isolated neutral Ge–La diatomic system, lowest-lying state found, measured from the free-atom dissociation limit
functional: scalar-relativistic MP2
remark: not checked against measurements
pair potential V(r) at r = 0.4 Å: 4937.9 eV
pair potential V(r) at r = 0.45 Å: 3466.4 eV
pair potential V(r) at r = 0.5 Å: 2516.6 eV
pair potential V(r) at r = 0.6 Å: 1424.6 eV
pair potential V(r) at r = 0.7 Å: 849.6 eV
pair potential V(r) at r = 0.9 Å: 315.0 eV

isolated neutral B–Sr diatomic system, lowest-lying state found, measured from the free-atom dissociation limit
functional: scalar-relativistic PBE0
remark: not checked against measurements
pair potential V(r) at r = 1.5 Å: 5.818 eV
pair potential V(r) at r = 1.6 Å: 3.994 eV
pair potential V(r) at r = 1.8 Å: 1.657 eV
pair potential V(r) at r = 2 Å: -0.008 eV
pair potential V(r) at r = 2.2 Å: -0.810 eV

isolated neutral Xe–Ir diatomic system, lowest-lying state found, measured from the free-atom dissociation limit
functional: scalar-relativistic r2SCAN
remark: not checked against measurements
pair potential V(r) at r = 0.4 Å: 8804.8 eV
pair potential V(r) at r = 0.45 Å: 6128.2 eV
pair potential V(r) at r = 0.5 Å: 4420.5 eV
pair potential V(r) at r = 0.6 Å: 2465.5 eV
pair potential V(r) at r = 0.7 Å: 1424.6 eV
pair potential V(r) at r = 0.8 Å: 850.1 eV

an isolated pair of neutral P and Te atoms, lowest electronic state found, relative to the separate atoms
functional: scalar-relativistic LDA
remark: not checked against measurements
pair potential V(r) at r = 0.6 Å: 849.6 eV
pair potential V(r) at r = 0.7 Å: 511.9 eV
pair potential V(r) at r = 0.8 Å: 312.9 eV
pair potential V(r) at r = 0.9 Å: 198.6 eV
pair potential V(r) at r = 1 Å: 130.6 eV
pair potential V(r) at r = 1.1 Å: 87.77 eV